Calculated properties

| crystal | symmetry | system | theory | remark | result |
|---|---|---|---|---|---|
| B1 MgO | - | Br_O, charge +1, no free-carrier scattering, 1e20 defects/cm³, 300 K, relaxation-time approximation | r2SCAN + T-matrix and Boltzmann transport | this method missed its lab check on dopants that give free carriers; the defect's scattering is probably a little low | phonon frequency (below which 50% of the heat is carried) 5.6 THz; phonon mean free path (below which 50% of the heat is carried) 30 nm |
| a free-standing (100) film of 3 cation layers cut from monoclinic (P21/c) Hf0.5Zr0.5O2 | - | Hf and Zr in alternate planes, bare | HSE06 on r2SCAN+rVV10 geometries | not checked against measurements; it may have no barrier to the lower form; only metastable; the k-mesh can miss a band edge | electron affinity (from the bulk band edge, face with the higher vacuum level) 3.38 eV; electron affinity (from the bulk band edge, face with the lower vacuum level) 2.17 eV |
| non-crystalline SiO2 carrying 4.1 OH per nm² of surface | - | Si atom (in Cl4HOSi2; bonded to 3 Cl and Si) of the adsorbed product of the step O-Si(SiCl3)Cl2* + H2O → O-Si(SiCl3)Cl(OH)* + HCl (earlier: Si2Cl6 binds at O-H and loses Cl as HCl; SiCl3 = trichlorosilyl), coverage 0.69 per nm² | r2SCAN+rVV10 | one small patch, and a learned potential made the glass; the surface is metastable, as it has a lower form; the product may have lower forms | shortest bond length Si-Cl 2.03 Å; longest bond length Si-Cl 2.07 Å; bond length Si-Si 2.33 Å; height above the adsorbate-free surface's top heavy atom 1.2 Å |
| wurtzite ZnO | P63mc | Cu on Zn's site next to N on O's site, charge 0, spin 1, about C1 symmetry, nucleus: Zn with 3 O at 1.96 Å and 1 N at 2.06 Å, 3.16 Å from the atom with the most spin | r2SCAN on HSE06 geometries | the isotropic part lacks core polarization | isotropic ⁶⁷Zn hyperfine coupling a 0.25 MHz; axial ⁶⁷Zn hyperfine coupling b (A∥ = a + 2b) 3.52 MHz |